Computed values

PET-MAD-S 1.6 (machine-learned potential) run on Zn2CdMg4STe6 in Cm, #8 finished: K0 = 40 GPa
r²SCAN+D3(BJ) run on C16H6S6 in C2/c, #15 (remark: doubtful) finished: average electron effective mass = 2.99 m0